GGA-PBEsol gives Pt5Pd (P4/mmm) a phonon-limited basal-plane resistivity at 300 K of 9.002 micro-ohm cm, a 300 K lattice-scattering resistivity along c of 9.981 micro-ohm cm, an electron-phonon coupling parameter of 0.449 and an electronic mean free path at T = 300 K of 5.977 nm.
LDA (VWN) gives CoNi₃Cu₂ (P2/m) a DOS near E_F (about ±0.2 eV) of 1.145 states/eV per atom, a DOS spin polarization near E_F of -63.86 % and a highest spin magnetic moment among all atomic sites of 1.626 μB.
MACE-MPA-0 (machine-learned potential) gives Cs2AgCl7 (I4/mmm) (+2.4% uniaxial strain along [001]) a strain energy of 2.330 meV per atom and a uniaxial normal stress (compression negative) of 0.872 GPa.
PET-OMat-S (machine-learned potential) gives Sc₄Bi₃SbSe₄ (I4mm) a mean atomic volume of 25.5 Å³/atom.
WC gives Ni₃Ag (Pm-3m) a net magnetic moment μ of 0.38 μB per atom.
r2SCAN meta-GGA gives VGe₂ (vanadium digermanide) (P6₂22) (on the lattice of TiGe2) a lowest optical phonon frequency at Γ (imaginary shown as negative) of 110.4 1/cm.
HSE06 hybrid DFT gives Ba₂Sr₂P₂O (I4/mmm) a theoretical min. direct gap of 1.254 eV, a harmonic mean of the directional hole effective masses of 0.349 mₑ, a G_VRH of 31.91 GPa, a Young's modulus (Voigt–Reuss–Hill average) of 78.92 GPa, a C11 of 106.8 GPa and a C12 of 24.01 GPa.
HSE06 hybrid DFT gives LaMnSbO₆ (P312) (-3% biaxial strain in the (10-10) plane, other dimensions held) a theoretical bandgap of 4.32 eV.